DFT results

With r2SCAN+rVV10, we obtain for the reaction La-O + HCl → La-Cl + H-O of one molecule with one La-O bond in LaAlO₃ in non-crystalline form (at one 2.28 Å bond picked for a low transition state, with the attacked La bonded to 6 O, and the leaving O to 3 La at angles of 103° and 114° to the bond) (remark: a learned potential made the glass; other bonds change too; the molecule falls apart with no barrier; the attacked bond doesn't fully break) a ΔZPE of reaction (vs. free molecule + bare glass) of 0.16 eV.

Calculations on the etch step (*Si)(*SiH)SiBr2 + Br2(g) → (*Si)SiBr3 + *SiHBr (Br2 breaking the Si-Si chain bond; once the site has reacted with 1 HBr) on Si(110):H (1 H per top Si) (1.25 nm² cell) with r2SCAN+rVV10 (remark: a ligand bridges two atoms, which the equation doesn't show) yield a ZPE(product) − ZPE(separated reactants) of 0.02 eV.